Simulation summary

With optB86b-vdW, we obtain for PbSi3CGe3 (R3m) a calculated VBM–CBM gap of 0.0 eV. Calculations on Ni₃Al₂Si (P4/mmm) with SevenNet-0 (machine-learned potential) yield a C44 of 75.62 GPa, a Poisson's ratio (Voigt–Reuss–Hill average) of 0.416, a vL (polycrystal) of 6.180 km/s, a polycrystalline transverse sound velocity of 2.338 km/s and a Debye temperature from elastic constants of 346.1 K.